## FeRu6Ga5 (Cmmm)
DFT-r2SCAN results
remark: metallic, and in good metals electrons carry most of the heat
Pugh's ductility index (B/G): 2.09
longitudinal wave velocity: 5.97 km s⁻¹
transverse wave speed c<sub>T</sub>: 3.22 km s⁻¹
average sound speed v<sub>avg</sub>: 3.60 km s⁻¹
θ<sub>Debye</sub>: 451 K
minimum phonon thermal conductivity: 1.2 W/(m·K)

## EuGe<sub>3</sub>Ni (I4mm)
DFT-r2SCAN results
remark: metallic, and in good metals electrons carry most of the heat
Pugh's ductility index (B/G): 1.90
longitudinal wave velocity: 4.45 km s⁻¹
transverse wave speed c<sub>T</sub>: 2.48 km s⁻¹
average sound speed v<sub>avg</sub>: 2.76 km s⁻¹
θ<sub>Debye</sub>: 311 K
minimum phonon thermal conductivity: 0.75 W/(m·K)

## Ga<sub>3</sub>Sc<sub>2</sub>Sn<sub>3</sub> (Pmmm)
DFT-r2SCAN results
remark: metallic, and in good metals electrons carry most of the heat
Pugh's ductility index (B/G): 3.92
longitudinal wave velocity: 3.83 km s⁻¹
transverse wave speed c<sub>T</sub>: 1.67 km s⁻¹
average sound speed v<sub>avg</sub>: 1.89 km s⁻¹
θ<sub>Debye</sub>: 204 K
minimum phonon thermal conductivity: 0.53 W/(m·K)

## CaYRh2As2 (P-3m1)
DFT-r2SCAN results
remark: metallic, and in good metals electrons carry most of the heat
Pugh's ductility index (B/G): 3.25
longitudinal wave velocity: 4.60 km s⁻¹
transverse wave speed c<sub>T</sub>: 2.15 km s⁻¹
average sound speed v<sub>avg</sub>: 2.42 km s⁻¹
θ<sub>Debye</sub>: 263 K
minimum phonon thermal conductivity: 0.66 W/(m·K)

## CaMgO<sub>6</sub>Te<sub>2</sub> (C2/c)
DFT-r2SCAN results
Pugh's ductility index (B/G): 2.08
longitudinal wave velocity: 3.91 km s⁻¹
transverse wave speed c<sub>T</sub>: 2.12 km s⁻¹
average sound speed v<sub>avg</sub>: 2.36 km s⁻¹
θ<sub>Debye</sub>: 276 K
minimum phonon thermal conductivity: 0.70 W/(m·K)

## LaCu4Ga6 (P-6m2)
DFT-r2SCAN results
remark: metallic, and in good metals electrons carry most of the heat
Pugh's ductility index (B/G): 2.45
longitudinal wave velocity: 4.46 km s⁻¹
transverse wave speed c<sub>T</sub>: 2.30 km s⁻¹
average sound speed v<sub>avg</sub>: 2.57 km s⁻¹
θ<sub>Debye</sub>: 304 K
minimum phonon thermal conductivity: 0.79 W/(m·K)

## BrEu<sub>2</sub>O<sub>2</sub> (C2/m)
DFT-r2SCAN results
Pugh's ductility index (B/G): 2.22
longitudinal wave velocity: 3.67 km s⁻¹
transverse wave speed c<sub>T</sub>: 1.95 km s⁻¹
average sound speed v<sub>avg</sub>: 2.18 km s⁻¹
θ<sub>Debye</sub>: 236 K
minimum phonon thermal conductivity: 0.56 W/(m·K)

## CdCr<sub>4</sub>CuSe<sub>8</sub> (F-43m)
DFT-r2SCAN results
remark: metallic, and in good metals electrons carry most of the heat
Pugh's ductility index (B/G): 3.15
longitudinal wave velocity: 4.33 km s⁻¹
transverse wave speed c<sub>T</sub>: 2.05 km s⁻¹
average sound speed v<sub>avg</sub>: 2.30 km s⁻¹
θ<sub>Debye</sub>: 247 K
minimum phonon thermal conductivity: 0.61 W/(m·K)

## O<sub>3</sub>RhY (Pnma)
DFT-r2SCAN results
Pugh's ductility index (B/G): 2.65
longitudinal wave velocity: 6.65 km s⁻¹
transverse wave speed c<sub>T</sub>: 3.33 km s⁻¹
average sound speed v<sub>avg</sub>: 3.74 km s⁻¹
θ<sub>Debye</sub>: 494 K
minimum phonon thermal conductivity: 1.5 W/(m·K)

## Ca<sub>2</sub>Mg<sub>3</sub>Ni<sub>2</sub> (C2/m)
DFT-r2SCAN results
remark: metallic, and in good metals electrons carry most of the heat
Pugh's ductility index (B/G): 2.14
longitudinal wave velocity: 5.05 km s⁻¹
transverse wave speed c<sub>T</sub>: 2.71 km s⁻¹
average sound speed v<sub>avg</sub>: 3.03 km s⁻¹
θ<sub>Debye</sub>: 325 K
minimum phonon thermal conductivity: 0.76 W/(m·K)

## Ca<sub>2</sub>FeO<sub>6</sub>Sb (P2<sub>1</sub>/m)
r²SCAN+U results
Pugh's ductility index (B/G): 1.88
longitudinal wave velocity: 7.52 km s⁻¹
transverse wave speed c<sub>T</sub>: 4.20 km s⁻¹
average sound speed v<sub>avg</sub>: 4.67 km s⁻¹
θ<sub>Debye</sub>: 612 K
minimum phonon thermal conductivity: 1.7 W/(m·K)

## B<sub>3</sub>Ge (Imma)
DFT-r2SCAN results
Pugh's ductility index (B/G): 1.15
longitudinal wave velocity: 8.95 km s⁻¹
transverse wave speed c<sub>T</sub>: 5.68 km s⁻¹
average sound speed v<sub>avg</sub>: 6.25 km s⁻¹
θ<sub>Debye</sub>: 846 K
minimum phonon thermal conductivity: 2.3 W/(m·K)